Formula & Space group & System & Theory & Result \\
\hline
Cr5B3 & I4/mcm & - & r²SCAN & minimum eigenvalue of the electron-phonon resistivity tensor ρ$_e$-ph at room temperature 22.98 μΩ·cm \\
cubic intermetallic Fe$_3$Ni & Pm$\bar{3}$n, cubic & - & GGA-PBEsol & minimum eigenvalue of the electron-phonon resistivity tensor ρ$_e$-ph at room temperature 13.16 μΩ·cm; average current spin polarisation with electron–phonon scattering alone 92 %; magnitude of the average transport spin polarization (electron–phonon scattering only) 92 %; phonon-limited current spin polarization P, maximized over direction 92 % \\
cubic intermetallic VFe$_2$Co & F$\bar{4}$3m, cubic & - & GGA-PBEsol & minimum eigenvalue of the electron-phonon resistivity tensor ρ$_e$-ph at room temperature 42.46 μΩ·cm; average current spin polarisation with electron–phonon scattering alone 23 %; magnitude of the average transport spin polarization (electron–phonon scattering only) 23 %; phonon-limited current spin polarization P, maximized over direction 23 % \\
tetragonal intermetallic MnAu & P4/mmm, tetragonal & - & GGA-PBEsol & minimum eigenvalue of the electron-phonon resistivity tensor ρ$_e$-ph at room temperature 18.68 μΩ·cm; magnitude of the average transport spin polarization (electron–phonon scattering only) 0.00 %; phonon-limited current spin polarization P, maximized over direction 0.00 % \\
TiNiSi-type MnCoGe & - & - & GGA-PBEsol & minimum eigenvalue of the electron-phonon resistivity tensor ρ$_e$-ph at room temperature 28.71 μΩ·cm; average current spin polarisation with electron–phonon scattering alone 81 %; magnitude of the average transport spin polarization (electron–phonon scattering only) 81 %; phonon-limited current spin polarization P, maximized over direction 90 % \\
hexagonal TiV$_2$AlC$_2$ (titanium vanadium aluminum carbide) & P6$_3$/mmc, hexagonal & - & r²SCAN & minimum eigenvalue of the electron-phonon resistivity tensor ρ$_e$-ph at room temperature 12.69 μΩ·cm; electrical resistivity anisotropy ratio (max/min) 4.37; phonon-limited resistivity at 77 K from the Ziman formula (r2SCAN) 0.85 μΩ·cm; temperature coefficient of resistivity (TCR) due to electron-phonon scattering at room temperature, calculated with r2SCAN 0.509 % per K; Drude relaxation time at room temperature (r2SCAN) 23.8 fs; unscreened plasma frequency ω$_p$ from the r²SCAN functional 3.47 eV \\
CsKCl & R3m & spin-orbit: if heavy & r²SCAN & minimum eigenvalue of the electron-phonon resistivity tensor ρ$_e$-ph at room temperature 10.72 μΩ·cm; electrical resistivity anisotropy ratio (max/min) 96.31; r2SCAN Ziman electron-phonon resistivity at 77 K, SOC-corrected where applicable 3.53 μΩ·cm; temperature coefficient of the phonon-limited resistivity at room temperature (r2SCAN, with any spin-orbit correction) 0.341 % per K; Drude momentum relaxation time of electrons at room temperature in r2SCAN, with any spin-orbit coupling correction included 64.2 fs; Drude plasma energy at the r2SCAN level, with any correction for the spin-orbit interaction 2.18 eV \\
Li2Zr2N3 & R-3m & - & r²SCAN & minimum eigenvalue of the electron-phonon resistivity tensor ρ$_e$-ph at room temperature 115.04 μΩ·cm; electrical resistivity anisotropy ratio (max/min) 18.14; phonon-limited resistivity at 77 K from the Ziman formula (r2SCAN) 30.84 μΩ·cm; temperature coefficient of resistivity (TCR) due to electron-phonon scattering at room temperature, calculated with r2SCAN 0.366 % per K; Drude relaxation time at room temperature (r2SCAN) 1.9 fs; unscreened plasma frequency ω$_p$ from the r²SCAN functional 3.93 eV \\
orthorhombic Co$_2$GaAs (cobalt gallium arsenide) & Pmm2, orthorhombic & spin-orbit: if heavy & r²SCAN & minimum eigenvalue of the electron-phonon resistivity tensor ρ$_e$-ph at room temperature 3.18 μΩ·cm; electrical resistivity anisotropy ratio (max/min) 35.03; r2SCAN Ziman electron-phonon resistivity at 77 K, SOC-corrected where applicable 1.42 μΩ·cm; temperature coefficient of the phonon-limited resistivity at room temperature (r2SCAN, with any spin-orbit correction) 0.363 % per K; Drude momentum relaxation time of electrons at room temperature in r2SCAN, with any spin-orbit coupling correction included 24.0 fs; Drude plasma energy at the r2SCAN level, with any correction for the spin-orbit interaction 4.77 eV \\
orthorhombic Mn$_2$FeB$_4$ (manganese iron boride) & Immm, orthorhombic & - & GGA-PBEsol & minimum eigenvalue of the electron-phonon resistivity tensor ρ$_e$-ph at room temperature 56.63 μΩ·cm; average current spin polarisation with electron–phonon scattering alone 45 %; magnitude of the average transport spin polarization (electron–phonon scattering only) 45 %; phonon-limited current spin polarization P, maximized over direction 54 % \\
cubic intermetallic Dy$_2$CuAg & Fm$\bar{3}$m, cubic & - & GGA-PBEsol & minimum eigenvalue of the electron-phonon resistivity tensor ρ$_e$-ph at room temperature 18.71 μΩ·cm; electrical resistivity anisotropy ratio (max/min) 1.00; Ziman resistivity ρ$_e$-ph at T = 77 K 4.09 μΩ·cm; phonon-limited TCR at room temperature 0.341 % per K; τ$_{Drude}$(300 K) 10.0 fs; plasma frequency (PBEsol) 5.10 eV \\
trigonal CaSc$_4$B$_4$ON$_2$ & P3m1, trigonal & - & r²SCAN & minimum eigenvalue of the electron-phonon resistivity tensor ρ$_e$-ph at room temperature 15.62 μΩ·cm \\
hexagonal Mg$_2$InB$_2$ (magnesium indium boride) & P$\bar{6}$m2, hexagonal & spin-orbit: if heavy & r²SCAN & minimum eigenvalue of the electron-phonon resistivity tensor ρ$_e$-ph at room temperature 6.23 μΩ·cm; electrical resistivity anisotropy ratio (max/min) 5.53; r2SCAN Ziman electron-phonon resistivity at 77 K, SOC-corrected where applicable 1.49 μΩ·cm; temperature coefficient of the phonon-limited resistivity at room temperature (r2SCAN, with any spin-orbit correction) 0.385 % per K; Drude momentum relaxation time of electrons at room temperature in r2SCAN, with any spin-orbit coupling correction included 17.9 fs; Drude plasma energy at the r2SCAN level, with any correction for the spin-orbit interaction 5.65 eV \\
tetragonal Sc$_2$GeSe$_2$ & P4/nmm, tetragonal & spin-orbit: if heavy & r²SCAN & minimum eigenvalue of the electron-phonon resistivity tensor ρ$_e$-ph at room temperature 14.46 μΩ·cm; electrical resistivity anisotropy ratio (max/min) 695.44; r2SCAN Ziman electron-phonon resistivity at 77 K, SOC-corrected where applicable 3.24 μΩ·cm; temperature coefficient of the phonon-limited resistivity at room temperature (r2SCAN, with any spin-orbit correction) 0.365 % per K; Drude momentum relaxation time of electrons at room temperature in r2SCAN, with any spin-orbit coupling correction included 12.6 fs; Drude plasma energy at the r2SCAN level, with any correction for the spin-orbit interaction 4.24 eV \\
cubic ScZr$_3$C$_4$ (scandium zirconium carbide) & Pm$\bar{3}$m, cubic & - & GGA-PBEsol & minimum eigenvalue of the electron-phonon resistivity tensor ρ$_e$-ph at room temperature 7.28 μΩ·cm; electrical resistivity anisotropy ratio (max/min) 1.00; Ziman resistivity ρ$_e$-ph at T = 77 K 0.30 μΩ·cm; phonon-limited TCR at room temperature 0.520 % per K; τ$_{Drude}$(300 K) 26.6 fs; plasma frequency (PBEsol) 5.03 eV \\
Sc4AsSe3 & I4/mmm & - & GGA-PBEsol & minimum eigenvalue of the electron-phonon resistivity tensor ρ$_e$-ph at room temperature 21.87 μΩ·cm; electrical resistivity anisotropy ratio (max/min) 2.15; Ziman resistivity ρ$_e$-ph at T = 77 K 3.89 μΩ·cm; phonon-limited TCR at room temperature 0.365 % per K; τ$_{Drude}$(300 K) 8.2 fs; plasma frequency (PBEsol) 4.75 eV \\